First-principles data

According to harmonic phonons (r2SCAN+U, with PBEsol+U's Born charges), NaSr2UF8 (I4/mmm) has an RMS displacement of F along one axis at 298 K (r2SCAN+U) of 0.109 angstrom and a r2SCAN+U mean vibrational frequency of the fluorine sublattice of 249.5 cm^-1.